PBEsol+SOC predicts that bcc Zr has a near-Fermi-level density of states (DOS, window half-width ≈ 0.2 eV) of 1.679 states/eV per atom and a mean magnitude of the group velocity on the Fermi surface of 4.222 10⁵ m/s.

HLE17 predicts that Al2 B1 Ga2 Sb5 [R3m, no. 160] has a near-Fermi-level density of states (DOS, window half-width ≈ 0.2 eV) of 0.035 states/eV per atom.

HSE06 predicts that ScIr2Co [P4/mmm] has a near-Fermi-level density of states (DOS, window half-width ≈ 0.2 eV) of 0.623 states/eV per atom, a spin polarisation near the Fermi level of -15.31 % and a largest on-site spin moment of 2.299 Bohr magnetons.

PBEsol+SOC gives Co2 Fe1 Pd1 [P4/mmm, no. 123] (same cell size and shape as FeCo2Ni) a near-Fermi-level density of states (DOS, window half-width ≈ 0.2 eV) of 0.942 states/eV per atom, a largest on-site spin moment of 2.554 Bohr magnetons and a max. abs. orbital moment on a single atom of 0.066 Bohr magnetons.

PBEsol predicts that NiAs-type ScTe [P6_3/mmc, no. 194] (uniaxially strained by -1.6% along [11-20]) has a near-Fermi-level density of states (DOS, window half-width ≈ 0.2 eV) of 0.810 states/eV per atom, a mean magnitude of the group velocity on the Fermi surface of 3.150 10⁵ m/s, a strain energy of 1.601 meV atom⁻¹ and an applied uniaxial stress (σ > 0 for tension) of -1.140 GPa.

HSE03 gives Fe3 Ni7 [C2/m, no. 12] (+4.5% (001) biaxial strain) a near-Fermi-level density of states (DOS, window half-width ≈ 0.2 eV) of 0.236 states/eV per atom, a spin polarisation near the Fermi level of 0.61 % and a largest on-site spin moment of 3.515 Bohr magnetons.

mBEEF predicts that B2 Co1 Ta2 [Immm, no. 71] has a near-Fermi-level density of states (DOS, window half-width ≈ 0.2 eV) of 0.537 states/eV per atom.

LDA gives F2 Ni1 Pt1 [R-3m, no. 166] (+2.4% (0001) biaxial strain) a near-Fermi-level density of states (DOS, window half-width ≈ 0.2 eV) of 0.958 states/eV per atom, a mean magnitude of the group velocity on the Fermi surface of 2.136 10⁵ m/s, a spin polarisation near the Fermi level of 5.85 % and a largest on-site spin moment of 1.574 Bohr magnetons.

r²SCAN+rVV10 gives Br4 Fe1 [I-42m, no. 121] a near-Fermi-level density of states (DOS, window half-width ≈ 0.2 eV) of 0.803 states/eV per atom, a spin polarisation near the Fermi level of 95.86 % and a largest on-site spin moment of 3.547 Bohr magnetons.

PBEsol predicts that In1 La6 Pb2 [P-62m, no. 189] has a near-Fermi-level density of states (DOS, window half-width ≈ 0.2 eV) of 1.353 states/eV per atom, an isotropic shear modulus μ (Hill approximation) of 13.26 GPa, an aggregate Young's modulus Y (VRH) of 36.30 GPa, an elastic stiffness constant C11 of 71.08 GPa, an elastic stiffness constant C12 of 41.72 GPa and an elastic stiffness constant C13 of 38.79 GPa.

r²SCAN+SOC predicts that O2 S1 Sb1 Zr4 [P-6m2, no. 187] (shear strain of +0.75% between the [0001] and [1-100] directions) has a near-Fermi-level density of states (DOS, window half-width ≈ 0.2 eV) of 0.490 states/eV per atom, a strain energy of 0.215 meV atom⁻¹ and a shear stress τ of 0.570 GPa.

r2SCAN predicts that Cr1 Pt7 [I4/mmm, no. 139] (+3% strain along the [001] axis, no transverse cell relaxation) has a near-Fermi-level density of states (DOS, window half-width ≈ 0.2 eV) of 1.381 states/eV per atom, a spin polarisation near the Fermi level of 34.46 %, a largest on-site spin moment of 3.212 Bohr magnetons and an applied uniaxial stress (σ > 0 for tension) of 9.044 GPa.